| Compound | Symmetry | Theory | Remark | ω<sub>max</sub>(Γ) [1/cm] |
|---|---|---|---|---|
| tantalum nickel silicide TaNi<sub>2</sub>Si<sub>2</sub> | #139 | AM05 | without LO-TO splitting | 568 |
| intermetallic YScSn<sub>2</sub> | #38 | PBEsol | without LO-TO splitting | 203 |